First-principles data

When a Ga atom (bonded to 5 O; 3.40 Å from the defect) at interstitial H (charge -1; as a hydroxyl; nearest metals Ga at 2.4 Å, Zn at 2.5 Å, Zn at 2.5 Å, Zn at 2.9 Å and Ga at 3.1 Å) in underdense amorphous InGaZnO4 of density 5.53 g/cm³ is calculated with HSE06 on r2SCAN geometries (remark: such values missed their lab check; a learned potential made the glass; it may ionize in a larger cell; metals trap two of the electrons, and in HSE06 such forms are almost never as stable as charge +1; includes a lasting rearrangement of the glass; the sign means little, as η is near 1), the C_Q (e²qQ/h) of ⁷¹Ga is -14.7 MHz.